First-principles data

HSE06 run on Ca4SiS2 [Cmcm, #63] finished: theoretical least direct gap = 0.29 eV
r2SCAN+U run on GdAlTiO5 [Pbam, #55] finished: bulk modulus = 187 GPa
r2SCAN+rVV10 run on In2Ga4S9 [P-4n2] finished: bulk modulus = 34 GPa
r2SCAN run on Heusler YCu2In [Fm-3m, #225], face: (1 0 0) finished: share of the equilibrium shape on {100} = 17 %